At the r2SCAN+rVV10 level, the Cd4Se3S(001) surface (space group I-42m) shows a specific surface energy of 0.6 J m-2. According to r2SCAN+rVV10, the (10-17) surface of AgScS2 (space group R3m) has a specific surface energy of 0.7 J m-2. At the DFT-r2SCAN level, the (101) surface of monoclinic Li2SnO3 (space group C2/c) shows a specific surface energy of 0.9 J m-2. At the DFT-r2SCAN level, the (320) surface of AgGaO2 (space group Pna21) (remark: may be polar) shows a specific surface energy of 1.0 J m-2. At the DFT-r2SCAN level, the PbGe3(111) surface (space group P-4m2) shows a specific surface energy of 0.7 J m-2. According to r2SCAN+rVV10, the Cd3Mg2Se5(001) surface (space group I-4m2) has a specific surface energy of 0.6 J m-2. At the DFT-r2SCAN level, the Heusler AlNbCo2(111) surface (space group Fm-3m) shows a specific surface energy of 3.0 J m-2. At the DFT-r2SCAN level, the CuSb(10-10) surface (space group P63/mmc) shows a specific surface energy of 0.4 J m-2. According to DFT-r2SCAN, the Zn2Mo3N(310) surface (space group P4132) has a specific surface energy of 2.3 J m-2. At the DFT-PBEsol level, the CuLa4(100) surface (space group I4/m) (remark: perhaps lowered by a distortion) shows a specific surface energy of 0.9 J m-2. According to DFT-r2SCAN, the (110) surface of TaGe (space group Pnma) has a specific surface energy of 0.8 J m-2. At the DFT-r2SCAN level, the MgS(110) surface (space group F-43m) shows a specific surface energy of 0.7 J m-2. According to DFT-r2SCAN, the (010) surface of HgSO4 (space group Pmn21) has a specific surface energy of 0.3 J m-2. At the DFT-r2SCAN level, the GeSe2(110) surface (space group I-42d) shows a specific surface energy of 0.4 J m-2. According to r2SCAN+rVV10, the Ga3AsTe2Se(001) surface (space group Cm) (remark: may be polar) has a specific surface energy of 0.6 J m-2. According to DFT-r2SCAN, the Ti8GaN4(310) surface (space group I4/m) has a specific surface energy of 2.1 J m-2. According to DFT-r2SCAN, the AlZr3C4(100) surface (space group Pm-3m) has a specific surface energy of 1.4 J m-2. According to DFT-r2SCAN, the Ca3Ge2O7(010) surface (space group Cmc21) (remark: perhaps lowered by a distortion) has a specific surface energy of 1.1 J m-2. According to r2SCAN+rVV10, the (021) surface of In3AlCl6 (space group Cmc21) has a specific surface energy of 0.2 J m-2. At the DFT-r2SCAN level, the MnP-type IrSi(111) surface (space group Pnma) shows a specific surface energy of 2.1 J m-2. At the DFT-r2SCAN level, the In2Cu2SeS3(110) surface (space group C2) shows a specific surface energy of 0.5 J m-2. According to DFT-r2SCAN, the orthorhombic FeSi2(110) surface (without spin polarization) has a specific surface energy of 1.9 J m-2. According to DFT-r2SCAN, the NdK2P5O15(111) surface (space group Cc) has a specific surface energy of 0.7 J m-2. At the DFT-r2SCAN level, the Zn2OSe(110) surface (space group I-42d) shows a specific surface energy of 0.6 J m-2. According to DFT-r2SCAN, the SnLa2O5(210) surface (space group Pnma) has a specific surface energy of 0.8 J m-2. According to DFT-r2SCAN, the TiNiF6(01-12) surface (space group R-3) has a specific surface energy of 0.4 J m-2. According to DFT-r2SCAN, the TiZr4SiSb2(210) surface (space group I4/mcm) has a specific surface energy of 1.7 J m-2. At the r2SCAN+rVV10 level, the HfRb4S4(101) surface (space group I-42m) (remark: may be polar) shows a specific surface energy of 0.3 J m-2. According to r2SCAN+rVV10, the Ni2Gd5Sb(001) surface (space group I4/mcm) has a specific surface energy of 1.0 J m-2. According to DFT-r2SCAN, the FeHfGe(10-11) surface (space group P-62m) has a specific surface energy of 2.1 J m-2. At the DFT-r2SCAN level, the (011) surface of MgSbF5 (space group P21/c) shows a specific surface energy of 0.4 J m-2. According to DFT-r2SCAN, the Ga2Pd2Mg7(111) surface (space group C2/m) has a specific surface energy of 0.9 J m-2.